Simulation summary

OsRuP$_{4}$ (P2/m, no. 10) by SevenNet-0 (machine-learned potential) => enthalpy of formation -0.6 eV/atom
Mg$_{2}$CdZnTe$_{4}$ (I-42m, no. 121), neutral zinc vacancy defect, 32-atom cell by HSE06 (remark: doubtful: the k-mesh, or the interpolation on it, may be too coarse) => theoretical widest gap in the density of states around E$_{F}$ 1.818 eV, cell spin magnetic moment 2 Bohr magnetons, maximum local spin moment 0.303 Bohr magnetons
PdAu4In, (100) film, about 9 Å thick (on the ordered crystal's own axes), with Ag for the outermost Au by r2SCAN => work function 4.3 eV
HfGeSi$_{2}$O$_{8}$ (Cmm2, no. 35), sulfur substitutional on oxygen (next to 1 Ge, 1 Hf and 1 Si), 1 in 16 by optB88-vdW (remark: doubtful: it includes the strain energy of another functional's geometry) => substitution energy 4.7 eV
SbSeCl (R-3m), Sn substituting for Sb, 1 in 8 by mTASK (remark: doubtful: the moment doesn't fit the electron count, so bands are partly filled on this k-mesh) => cell spin magnetic moment 0.781 Bohr magnetons, maximum local spin moment 0.193 Bohr magnetons
Ba4Pd2TeS (Imma) by PBEsol => mean atomic volume 35 A^3/atom
SrMgZnGe$_{2}$ (F222, no. 22) by PBEsol => theoretical band-gap energy 0.0 eV
Pb2STe (R3m) by HSE06 => theoretical band-gap energy 1.5 eV
Hf$_{2}$ZnIn (P4/mmm, no. 123) by HSE06 => theoretical band-gap energy 0.0 eV
KBaHgBi (F-43m) by SevenNet-l3i5 (machine-learned potential) => mean atomic volume 39 A^3/atom
Ba$_{2}$CdB$_{2}$O$_{6}$ (100) surface (C2/m, no. 12), 4.2 Å film by r2SCAN+D3(BJ)+SOC => surface energy γ 1.0 J/m²
CdNb$_{2}$O$_{6}$ (Amm2, no. 38) by PET-OMAD-S+D3(BJ) (machine-learned potential) => K$_{0}$ 56 GPa